With PBEsol on HSE06 geometries, we obtain for zinc in an interstitial position (Znᵢ) in zincblende SiGe (an ordered alloy, charge +1, spin 1/2, about Td symmetry, nucleus: Ge with 4 Si at 2.40 Å, 4.81 Å from the atom with the most spin, mean of 4 alike) (remark: another electronic state than HSE06's; not a gapped ground state in this method; the isotropic part lacks core polarization) an isotropic ⁷³Ge hyperfine coupling a of 0.20 MHz and an axial ⁷³Ge hyperfine coupling b (A∥ = a + 2b) of 0.00 MHz. With DD-PBE0 on HSE06 geometries, we obtain for the oxygen-germanium pair (Oᵢ–Ge_{Y}) in C-type yttrium sesquioxide (charge 0, spin 1/2, on the Y site with 6 O at a mean 2.28 Å, about C1 symmetry, nucleus: Ge with 4 O at 1.75 to 1.81 Å, part of the defect, 3.83 Å from the atom with the most spin) (remark: this charge is never the stable one; the isotropic part lacks core polarization) an isotropic ⁷³Ge hyperfine coupling a of -14.7 MHz and an axial ⁷³Ge hyperfine coupling b (A∥ = a + 2b) of -1.29 MHz. Calculations on Ge on Zr's site next to Si on Zr's site in monoclinic ZrO2 (P21/c) (charge -1, spin 1/2, about C1 symmetry, nucleus: Ge with 3 O at 1.82 to 1.87 Å, part of the defect and with the most spin) with r2SCAN on HSE06 geometries (remark: this charge is never the stable one; the isotropic part lacks core polarization) yield an isotropic ⁷³Ge hyperfine coupling a of -966 MHz and an axial ⁷³Ge hyperfine coupling b (A∥ = a + 2b) of -15.1 MHz. With r2SCAN on HSE06 geometries, we obtain for S on Ge's site next to Si on Ge's site in diamond-cubic Ge (Fd-3m) (at the measured lattice, charge +1, spin 1/2, about Cs symmetry, nucleus: Ge with 4 Ge at 2.44 to 2.45 Å, 6.09 Å from the atom with the most spin, mean of 2 alike) (remark: the isotropic part lacks core polarization) an isotropic ⁷³Ge hyperfine coupling a of -12.4 MHz and an axial ⁷³Ge hyperfine coupling b (A∥ = a + 2b) of -1.19 MHz. Calculations on the germanium-gallium pair (Ge_{Al}–Ga_{Al}) in sapphire (aluminum(III) oxide) (charge 0, spin 1/2, about C3 symmetry, nucleus: Ge with 6 O at 1.97 to 2.12 Å, part of the defect and with the most spin) with PBEsol on HSE06 geometries (remark: this charge is never the stable one; the isotropic part lacks core polarization) yield an isotropic ⁷³Ge hyperfine coupling a of -1475 MHz and an axial ⁷³Ge hyperfine coupling b (A∥ = a + 2b) of -0.29 MHz. Calculations on the germanium-beryllium pair (Ge_{C}–Be_{C}) in C (carbon) (Fd-3m) (charge -1, spin 1/2, about C3v symmetry, nucleus: Ge with 3 C at 1.80 Å and 1 Be at 1.88 Å, part of the defect and with the most spin) with PBEsol on HSE06 geometries (remark: the isotropic part lacks core polarization) yield an isotropic ⁷³Ge hyperfine coupling a of -250 MHz and an axial ⁷³Ge hyperfine coupling b (A∥ = a + 2b) of -23.6 MHz. Calculations on gold incorporated on the germanium sublattice (Au_{Ge}) in rutile germanium(IV) oxide (P4₂/mnm) (charge 0, spin 1/2, about C2h symmetry, nucleus: Ge with 6 O at 1.86 to 1.91 Å, 3.47 Å from the atom with the most spin, mean of 4 alike) with DFT-HSE06 (remark: the isotropic part lacks core polarization) yield an isotropic ⁷³Ge hyperfine coupling a of -1.45 MHz and an axial ⁷³Ge hyperfine coupling b (A∥ = a + 2b) of -0.14 MHz.